First-principles data

Crystal	Case	Method	Remark	Result
Rh(cyclo[CCHCHCHCH])/Rh(100)	-	optB88-vdW//rev-vdW-DF2	the same calculation in rev-vdW-DF2 missed its lab check; an adsorbate's ring lies on the surface, and has nearly left its metal	formation energy (against Rh(s), CH4(g) and H2(g)) 4.91 eV
adsorbed C2H5 on Ru(0001) bearing 1.3 preadsorbed 2,3-dimethylbutadiene (dmbd) molecules per nm²	1.59 nm² cell, dmbd: 2,3-dimethylbutadiene	r²SCAN+rVV10//rev-vdW-DF2	the same calculation in rev-vdW-DF2 missed its lab check on clean surfaces	formation energy (against CH4(g) and H2(g)) 0.92 eV